Simulation summary

formula  symmetry  system  functional  remark  result
CuOSZn(11-20)  P3m1  10.0-Å-thick slab  r2SCAN  doubtful: it includes the strain energy of another functional's geometry  surface formation energy 0.57 J m⁻²
GaIr<sub>2</sub>Zn  Cmmm  -  r2SCAN  -  calculated band gap 0.00 eV
Ag<sub>6</sub>CaGa<sub>4</sub>  P-6m2  cadmium incorporated on the gallium sublattice (9-fold site), sublattice concentration 1/12  r2SCAN  -  cell parameter a 7.440 Å; lattice constant c 4.345 Å; average bond length at the dopant site (9 nearest neighbors) 2.811 Å; relative change in volume per atom 1.298 %
Fe2CoSnN  P4/mmm  neutral Co vacancy, 30-atom cell, from the pure elements  PBEsol  -  formation enthalpy 0.20 eV
PSZr  C2/m  tellurium incorporated on the sulfur sublattice, sublattice concentration 1/10  HSE06  doubtful: it includes the strain energy of another functional's geometry  substitutional energy 1.95 eV
Ga3SSeTe  Cm  2D slab, 1-layer-thick film  LDA  doubtful  E<sub>vac</sub> − E<sub>VBM</sub> 5.26 eV
Ba<sub>3</sub>HgMg<sub>3</sub>N<sub>3</sub>Sr<sub>3</sub>Zn<sub>2</sub>  Pmmm  -  r2SCAN  -  E<sub>f</sub> -0.40 eV/atom
Ta3Nb4Rh  P4/mmm  (110) surface, 9.2 Å film  HSE06  -  average DOS within approximately ±0.2 eV of the Fermi level 0.852 states/eV per atom
TaNb4VC3  P3m1  N substituting for C (next to 3 Nb and 3 V), 1 in 12  PBEsol  -  substitutional energy -1.53 eV
CdHgTe<sub>4</sub>Zn<sub>2</sub>  Amm2  -  rev-vdW-DF2  -  calculated gap between the highest occupied and lowest unoccupied levels 0.129 eV
CHf<sub>2</sub>N(101)  I4<sub>1</sub>/amd  8.1-Å-thick slab  PBEsol  -  average DOS within approximately ±0.2 eV of the Fermi level 0.184 states/eV per atom
Cl<sub>3</sub>Rb  R-3m  -  PBEsol  -  mean electronic dielectric constant ε<sub>∞</sub> 2.483; n<sub>avg</sub> (long-wavelength limit, mean over directions) 1.576